First-principles data

We ran DD-PBE0 on HSE06 geometries on the Mg-As pair (Mg_C–As_C) in carbon (C) [Fd-3m] (charge 0, spin 1/2, about C3v symmetry, nucleus: C with 4 C at 1.49 to 1.55 Å, 4.84 Å from the atom with the most spin, mean of 3 alike) and found that its isotropic ¹³C hyperfine coupling constant is 5.18 MHz, its dipolar ¹³C hyperfine coupling constant T (A∥ = a_iso + 2T) is 0.91 MHz and its net spin within the atom's Voronoi cell is 0.007 electrons.